DFT results

| Formula | Symmetry | Case | Functional | Remark | Substitution energy E_sub [eV] |
|---|---|---|---|---|---|
| BaRh2GaAs | I4mm | P atom occupying an As lattice site (P_As), substitution level 1/5 | DFT (r2SCAN) | - | -0.50 |
| BaGaAl | P4/nmm | Hg substituting for Ga, 1 in 8 | DFT (LDA) | doubtful: it includes the strain energy of another functional's geometry | -0.29 |
| RhTaO4 | P2/c | Pt atom occupying a Rh lattice site (Pt_Rh), substitution level 1/4 | hybrid DFT (HSE06) | doubtful: it includes the strain energy of another functional's geometry | 2.76 |
| Ti2InN | P63/mmc | B substituting for N, 1 in 8 | PET-OMat-S (machine-learned potential) | - | 2.36 |
| clinopyroxene NaInGe2O6 | - | P atom occupying an O lattice site (P_O) (2-fold site), substitution level 1/24 | DFT (r2SCAN) | - | 5.27 |
| TiHf2NbTe8 | P1 | Br atom occupying a Te lattice site (Br_Te) (site 8 of 8), substitution level 1/16 | rev-vdW-DF2 | - | -0.71 |
| KNaLaNbO5 | P4/nmm | Sn substituting for Nb, 1 in 4 | AM05 | doubtful: it includes the strain energy of another functional's geometry | 6.05 |
| KLaTi2O6 | C2/m | F atom occupying an O lattice site (F_O) (4-fold site), substitution level 1/18 | DFT (r2SCAN) | - | 0.50 |